[r2SCAN+U] VIn2NaF6 (space group #166): average partial charge on sodium by Bader partitioning = 0.91 e, average partial charge on indium by Bader partitioning = 0.94 e, average partial charge on vanadium by Bader partitioning = 2.11 e, average partial charge on fluorine by Bader partitioning = -0.82 e